First-principles data

1. Mg7Si4O14(OH)2 (space group C2): DFT-HSE06 lattice parameter a 10.208 Å, lattice parameter b 11.603 Å, c 5.668 Å, interaxial angle β 126.40 degrees